Simulation summary

Task: estimate the r2SCAN molecular dynamics result for the recoil ejection of Si(CH3)3 from the surface of amorphous SiO$_{2}$ with 2.1 OSiMe3/nm² and 2.1 OH/nm² (Si(CH$_{3}$)$_{3}$ with 1 Si-O bond to the surface given 11.59 eV of translational energy straight out along the normal, its Si starting 2.09 Å under the highest atom, single run in a 1.45 nm² cell at 0 K) (remark: a learned potential made the glass).
Answer: Si(CH$_{3}$)$_{3}$ displacement along the outward normal at t = 10.3 fs 0.550 Å, Si(CH$_{3}$)$_{3}$ displacement along the outward normal at t = 20.8 fs 1.06 Å, Si(CH$_{3}$)$_{3}$ displacement along the outward normal at t = 31.3 fs 1.5 Å, Si(CH$_{3}$)$_{3}$ displacement along the outward normal at t = 44.8 fs 2 Å, Si(CH$_{3}$)$_{3}$ displacement along the outward normal at t = 61.3 fs 2.52 Å and Si(CH$_{3}$)$_{3}$ displacement along the outward normal at t = 80.8 fs 3.01 Å